First-principles data

Task: estimate the hybrid DFT (HSE06) result for Au on C's site in C (Fd-3m) (charge +2, spin 1/2, about C3v symmetry, nucleus: Au with 7 C at 1.89 to 2.54 Å, part of the defect, 1.89 Å from the atom with the most spin) (remark: transition-metal guests' couplings missed their lab check; the orbital term is left out, and may be large).
Answer: isotropic ¹⁹⁷Au hyperfine coupling a -40.0 MHz and axial ¹⁹⁷Au hyperfine coupling b (A∥ = a + 2b) 39.3 MHz

Task: estimate the PBEsol on HSE06 geometries result for Au on Si's site next to Se on Si's site in diamond cubic Si (Fd-3m) (charge +2, spin 1/2, about Cs symmetry, nucleus: Au with 3 Si at 2.41 to 2.43 Å and 1 Se at 2.71 Å, part of the defect, 2.41 Å from the atom with the most spin) (remark: transition-metal guests' couplings missed their lab check).
Answer: isotropic ¹⁹⁷Au hyperfine coupling a -14.1 MHz and axial ¹⁹⁷Au hyperfine coupling b (A∥ = a + 2b) 14.2 MHz